## hydroxylated rutile SnO2(110), with 4.7 terminal OH and 4.7 bridging OH per nm², reaction O-H* + Sn(tBu)(NMe2)3 → O-Sn(tBu)(NMe2)2* + HNMe2 (first ligand exchange), 1.29 nm² cell
r²SCAN+rVV10 results
remark: sensitive to the slab's thickness
length of the new Sn-O bond in the product: 2.05 Å